Simulation summary

r2SCAN gives AlC₂Sc₆Sn (Fm-3m, no. 225) a polycrystalline longitudinal sound velocity of 7.582 km/s, a v_t (polycrystal) of 4.781 km/s and an elastic Debye temperature θ_D of 593.0 K. SevenNet-0 (machine-learned potential) predicts that InLuPd₄ (F-43m, no. 216) has a polycrystalline longitudinal sound velocity of 4.051 km/s, a v_t (polycrystal) of 1.581 km/s and an elastic Debye temperature θ_D of 203.3 K.